First-principles data

According to RPBE//rev-vdW-DF2, MoBr$_{4}$* → MoBr$_{3}$* + Br* on the Mo/N-terminated β-Mo$_{2}$N(001) surface (remark: it probably has a faster way to split; a reactant or product has no intact minimum) has an activation barrier from the adsorbed reactant of 0.72 eV and an energy of the transition state relative to the gas-phase reactant of -3.23 eV.
At the transition-state theory on r²SCAN+rVV10 level, the reaction N-H* + HfCl4 → N-HfCl3* + HCl at a full inhibitor layer of 2,2,6,6-tetramethyl-3,5-heptanedione (enol) (bound by Hthd + NH2* → C11H19O2* + NH3; 1.7 per nm²), less one molecule per cell, on amorphous Si$_{3}$N$_{4}$ surface with 4.3 NH$_{2}$ nm⁻² and 4.3 NH nm⁻² (supercell area 1.16 nm², p$_{gas}$ = 10 Pa) (remark: not checked against measurements; its edge-sharing tetrahedra may be unusually reactive; one patch of a glass that a learned potential made; the reference layer relaxed to a lower form; the slab has a lower form; with estimated vibrations) shows a log10 of the rate constant of desorption of the gaseous product in s⁻¹ (250 °C) of 12.2 and a log10 of the reaction probability per collision (250 °C) of 0.0.
At the r²SCAN+rVV10 level, one Kr atom in porous organosilicate glass (SiCOH) with two methyl groups to three Si (modelled as Si27C18O45H54) (at one cell's bottleneck, centred 2.64 Å from the nearest atom of the undisturbed glass, closest contact Kr to H 2.87 Å, at the transition state) (remark: the glass is a bond-switching model; a lower path may be missing; the top is approximate, as no saddle converged) shows a Bader charge of Kr of 0.00 e, a largest displacement of an atom of the glass of 0.38 Å and a strain energy of the glass of 0.02 eV.
At the ωB97M-V//ωB97X-D3(BJ) level, gaseous InCl(OPh) (name: chloro(phenoxo)indium) (remark: not checked against measurements) shows an adiabatic electron affinity of 3.41 eV.
At the r²SCAN+rVV10 level, Si0.5Ge0.5(100)-(2×1), with one H on each dimer atom, after replacing 6.5 H per nm² by I (1.23 nm² cell) (remark: one random arrangement of the alloy) shows a mean Bader charge before the modification (surface Ge bonded to 1 I of the added atoms) of 0.14 e, a mean Bader charge after the modification (surface Ge bonded to 1 I of the added atoms) of 0.14 e, a mean length of the intact back bonds to Ge, Si before the modification (surface Ge bonded to 1 I of the added atoms) of 2.431 Å and a mean length of the intact back bonds to Ge, Si after the modification (surface Ge bonded to 1 I of the added atoms) of 2.456 Å.
According to HISS, a near-interface Si dangling bond (two Si neighbors and one O neighbor) in the HfO$_{2}$/nitrided SiO$_{2}$ gate stack on Si(001) (0.4 Å deep in Si, interface 4, bottom Si(001)/SiO$_{2}$ interface) (remark: one site in one model; one charge is only metastable; the same calculation in HSE06 failed its lab check) has a transition level above valence band of Si (0/-1) of 1.45 eV.
According to RPBE//rev-vdW-DF2, NCCN_ad → 2 CN_ad on Ru(0001) has an activation barrier from the adsorbed reactant of 0.80 eV.
At the rev-vdW-DF2 level, atomic Cl adsorbed on Si-terminated CoSi2(111) precovered with 6.3 CH2CHCH2 per nm² (1.12 nm² cell) (remark: the surface itself rearranges; the layer rearranges into a higher form than its reference, and a lower one may exist; the search may have missed a lower arrangement of the layer) shows a net Bader charge on the adsorbate of -0.74 e, a work function change on adsorption of 0.27 eV and a highest harmonic wavenumber of the adsorbate of 280 cm-1.